Computed values

* KRbGa2F6 (P1): HSE06 hybrid DFT (remark: doubtful: it includes the strain energy of another functional's geometry) RbGaF₃–KGaF₃ mixing energy (P1̄ endmembers as reference) 1.677 meV per atom